Simulation summary

When orthorhombic TiNi<sub>2</sub> intermetallic (space group Immm, #71) is calculated with BEEF-vdW, the volume per atom is 12.6 Å3/atom.

We ran WC on cubic CuCr<sub>5</sub>Se<sub>8</sub> (copper chromium selenide) (space group F-43m, #216) (+1.2% biaxial strain parallel to (001)) and found that its average DOS within approximately ±0.4 eV of the Fermi level is 0.301 states/eV per atom, its spin polarization near E<sub>F</sub> is 92.78 % and its max. atomic spin moment m<sub>s</sub> is 3.478 Bohr magnetons.

When NaHS (space group P4/nmm) is calculated with BEEF-vdW (remark: doubtful: it relaxed to a cell whose proportions differ from the given one's by over 8%), the strong optical absorption onset E<sub>onset</sub> at 10 μm⁻¹ is 4.091 eV, the optical reflectivity at a wavelength of 589 nm is 7.526 %, the refractive index at a wavelength of 589 nm is 1.756, the Im(ñ) at 589 nm is 0.000, the refractive index at a wavelength of 193 nm is 2.058 and the Im(ñ) at 193 nm is 0.758.

When cubic MnRhCoAl intermetallic (space group P-43m, #215) is calculated with TM, the average DOS within approximately ±0.4 eV of the Fermi level is 0.651 states/eV per atom, the spin polarization near E<sub>F</sub> is 59.86 % and the max. atomic spin moment m<sub>s</sub> is 3.325 Bohr magnetons.

When orthorhombic MnTe<sub>2</sub> (manganese telluride) (space group Pnnm, #58) is calculated with PET-OMat-S (machine-learned potential), the Voigt–Reuss–Hill shear modulus is 65.97 GPa, the Young's modulus (Voigt–Reuss–Hill average) is 170.8 GPa, the isotropic Poisson ratio (VRH) is 0.295, the v<sub>L</sub> (polycrystal) is 5.343 km s⁻¹, the transverse sound velocity v<sub>t</sub> of the polycrystalline aggregate is 2.882 km s⁻¹ and the Debye temperature from elastic wave velocities is 343.9 K.

We ran r²SCAN on monoclinic Sr<sub>2</sub>ZrSnO<sub>6</sub> (strontium zirconium tin oxide) (space group C2/m, #12) and found that its volume per atom is 13.6 Å3/atom.

We ran rMS-RPBEl on tetragonal HfTiGe (hafnium titanium germanide) (space group P4/nmm, #129) and found that its calculated electronic band gap is 0.00 eV.

We ran HSE06 on Hf3TaAu8 (space group Immm) and found that its average DOS within approximately ±0.4 eV of the Fermi level is 0.302 states/eV per atom.